Calculated properties

LAK on r2SCAN geometries gives an O atom (bonded to 3 In; 3.33 Å from the defect) at an O vacancy holding one H (charge -1; as H on metal; the missing O was bonded to 4 In; nearest metals In at 1.8 Å, In at 2.1 Å, In at 2.5 Å, In at 2.5 Å and Ga at 3.4 Å) in amorphous In-Ga-Zn-O (In:Ga:Zn = 4:1:1) (remark: such values missed their lab check; a learned potential made the glass; it may ionize in a larger cell; metals trap two of the electrons, and in HSE06 such forms are almost never as stable as charge +1) an electric quadrupole coupling constant C_Q of the O-17 nucleus of 4.99 MHz. r2SCAN+rVV10//rev-vdW-DF2 gives RuF₅ on Al-terminated RuAl(100) with 5.6 preadsorbed CH₃ per nm² (1.07 nm² cell) (remark: the same calculation in rev-vdW-DF2 missed its lab check on clean surfaces; the layer rearranges into a higher form than its reference, and a lower one may exist; it may split as it lands) an adsorption energy relative to that on the clean surface (positive = destabilized) of 1.47 eV. r2SCAN+rVV10 gives the reaction H(g) + F* → HF(g) (abstraction by a radical) at a surface Si atom on otherwise H-terminated 4H-SiC(112̄0) (a neighbouring C bears H, 1.07 nm² cell) a d(H–F) at the TS (bond formed) of 1.10 angstrom, a R(Si-F) in the transition-state geometry, bond broken of 2.03 angstrom and a lower bound on the magnitude of the imaginary frequency at the transition state of 773 cm-1. transition-state theory on RPBE with r2SCAN+rVV10's prefactor predicts that an isolated Ni adatom on strained Cu(111) (in-plane ε_xx = ε_yy = −3%) (remark: not checked against measurements; functionals disagree on its spin; only a scale, as the barrier is under 3 kT) has a per-path rate constant for hopping in the lowest-barrier direction at 25 °C of 7.7e+11 s⁻¹, a per-path rate constant for hopping in the lowest-barrier direction at 100 °C of 9.4e+11 s⁻¹, a per-path rate constant for hopping in the lowest-barrier direction at 250 °C of 1.2e+12 s⁻¹ and a per-path rate constant for hopping in the lowest-barrier direction at 400 °C of 1.3e+12 s⁻¹. HISS predicts that substitutional W on an Ga site with added H near the amorphous SiO₂/amorphous InGaZnO₄ interface (0.3 Å into the amorphous InGaZnO4 from interface 1) (remark: one site in one model; shallow levels aren't counted; the passivant doesn't stay bonded at the defect; its depth differs with its charge) has a stable charge state at the a-InGaZnO₄ VBM of 4 e and a charge state of lowest formation energy at the conduction band minimum of amorphous InGaZnO₄ of 2 e. transition-state theory on ωB97M-V//r2SCAN+rVV10 with a CCSD(T) cluster correction predicts that the etch step (*O)3Si(OH) + HF(g) + H2O(g) → (*O)2SiF(OH) + *OH + H2O(g) (HF breaking the Si-O back bond, with H2O as the proton's relay) on OH-covered SiO₂ (101) surface (α-cristobalite model) with 4.9 (Si-O)3Si-OH groups per nm² (1.63 nm² cell) (remark: r2SCAN+rVV10 missed its lab check on barriers) has a log10(k/s⁻¹) from the adsorbed state at 25 °C of -9.5, a log10(k/s⁻¹) from the adsorbed state at 250 °C of -0.2 and a log10(k/s⁻¹) from the adsorbed state at 600 °C of 4.8. DD-r2SCAN gives a Co substitutional on Si in N₂OSi₂ [Cmc2₁] (net spin 5 μB at charge 0 and 4 μB at charge -1) a mass-weighted lattice relaxation ΔQ between the 0 and -1 charge states of 1.16 amu^½ Å and a largest shift in atomic position between the relaxed 0 and -1 charge states of 0.13 angstrom. PBEsol ΔSCF on r2SCAN+rVV10 geometries predicts that an N atom (in C9H24HfN3; bonded to 2 C and Hf; one of 3 alike) of the adsorbed product of the step O-H* + Hf(NEtMe)4 → O-Hf(NEtMe)3* + HNEtMe on hydroxylated w-ZnO(101̄0), 3.0 OH_t + 3.0 OH_b + 3.0 H₂O per nm² (coverage 0.75 per nm²) (remark: its lab check passed, but had no case like this; the product may have lower forms) has an E_B(N 1s) (adsorbate-free surface E_vac = 0, calibrated to one experimental line) of 401.90 eV. r2SCAN on r2SCAN+rVV10 geometries gives an N atom (in a molecule with no bond to the surface; bonded to 2 C and Ta; N-C 1.45 to 1.46 Å, N-Ta 1.98 Å) of intact adsorbed Ta(NMe2)5 on β-Si₃N₄(0001) surface with 6.0 NH₂ and 6.0 NH groups per nm² (coverage 0.67 per nm²) an atoms-in-molecules (AIM) charge on N in the ground state of -1.28 e, a q_Bader(N) with the core hole (hole charge included) of -1.19 e and an adsorbate's uptake of Bader electrons in response to core ionisation (overstates the charge transfer) of 0.06. r2SCAN+rVV10 predicts that an N atom (bonded to 2 C and Si, and to Hf of the surface) of intact adsorbed SiMe3(NMe2) on fluorinated monoclinic HfO2(001), with 7.6 bridging F per nm² (coverage 0.95 per nm²) (remark: one of several forms of this termination; the surface is metastable, as it has a lower form) has a N-C bond distance of 1.49 angstrom, a N-Si bond distance of 1.84 angstrom, a r(N_ads–Hf_surf) of 2.49 angstrom and a height h above the top non-H atom of the adsorbate-free slab of 1.5 angstrom. HSE06 hybrid DFT predicts that an O vacancy holding one H (charge 0; as H on metal; the missing O was bonded to 1 Ga and 2 Zn; nearest metals Zn at 1.6 Å, Zn at 1.8 Å, Ga at 2.2 Å, Zn at 3.3 Å and Ga at 3.3 Å) in amorphous InGaZnO4 of low density (5.53 g/cm³) (remark: not checked against measurements; a learned potential made the glass) has an energy with respect to the mean of the two adjacent charge states (positive means this state is never stable) of 1.18 eV. r2SCAN+rVV10 predicts that the reaction S-S + NH3 → S-NH2 + H-S of one molecule with one S-S bond in GeS₂ in non-crystalline form (at one 2.02 Å bond picked as typical, with the attacked S bonded to 1 S and 1 Ge, and the leaving S to 1 S and 1 Ge at an angle of 105° to the bond, in the product) (remark: a learned potential made the glass) has a q_Bader(attacked S) of 0.21 e, a Bader charge on the leaving S atom of -0.30 e, a Bader charge q of the N from the incoming molecule of -1.28 e and a Bader charge on the transferred H atom of -0.01 e.